PBE+D3(BJ) gives In3GaSeS3 (space group Pm) a formation energy of -0.58 eV per atom.
GGA-PBE gives a neutral O monovacancy (site 1 of 4) in SrPbTi2O6 (space group Pmm2, #25) (pure-element reservoirs, 30-atom supercell) a formation energy of 5.57 eV.
HSE predicts that the (11-20) MgSnN2 surface (space group R3m, #160) (6.8 Å thick) has an electron affinity (EA) of 4.47 eV.
PBEsol+D3(BJ) predicts that the (111) cubic Mg2Ge surface (7.4 Å thick) has a calculated minimum direct band gap of 0.935 eV. Experimentally, bulk Mg2Ge (Fm-3m) has a smallest direct gap of 1.64 eV.
HSE06@PBE predicts that the (11-20) ordered Mg0.5Zn0.5O surface (space group P3m1, #156) (8.2 Å thick) has a calculated E_gap of 3.90 eV. In the lab, Mg0.5Zn0.5O (alloy) shows a band gap of 4.5 eV (film, metastable solid solution).
optB86b-vdW predicts that a neutral Sb-on-Te antisite (next to 2 Bi and 1 Sb) in a sheet of BiSbSTe2 (20-atom cell, from the pure elements) (remark: doubtful: it includes the strain energy of another functional's geometry) has a formation energy of 1.34 eV.
mBJ predicts that ordered AlAs0.5Sb0.5 (space group R3m, #160) has a calculated largest spacing between adjacent energy levels near the Fermi level of 1.034 eV and a calculated HOMO-LUMO gap of 1.034 eV.
GGA-PBE gives the (100) InGaAlAs3 surface (space group Imm2, #44) (8.2 Å thick) an electron affinity (EA) of 4.01 eV.
DFT-LDA gives a neutral P monovacancy in InSnPBr (space group R3m, #160) (pure-element reservoirs, 28-atom supercell) (remark: doubtful: it includes the strain energy of another functional's geometry) a formation energy of 0.57 eV.
GGA-PBEsol predicts that B at the C position in Hf2CN (space group P4/mmm, #123) (25% B doping) has a lattice parameter a of 3.232 angstrom, a lattice constant c of 4.562 angstrom, a ⟨d_NN⟩ (dopant site, 6-fold coordination) of 2.298 angstrom and a ΔV/V (per-atom volumes) of 1.289 %.
PET-OMAD-S (machine-learned potential) predicts that Cl substituting for P in In2TeP (space group R-3m) (1 in 7) has a substitutional energy of -1.21 eV.
RPBE gives MnPSe3 (space group R-3, #148) (remark: not the ground state) a total magnetic moment per atom of 0.92 Bohr magnetons per atom.